DFT results

Compound  Case  Method  Remark  Common logarithm of the reaction probability per surface collision from the gas phase at 300 °C, layer blocking not included
reaction HCOOH* → HCO* + OH* on Ru(0001) precovered with 1.9 (MeCp) per nm²  1.59 nm² of surface per periodic cell  harmonic transition-state theory on optB88-vdW//rev-vdW-DF2  the same calculation in rev-vdW-DF2 missed its lab check on clean surfaces' barriers; any barrier to entering the layer is left out  -0.1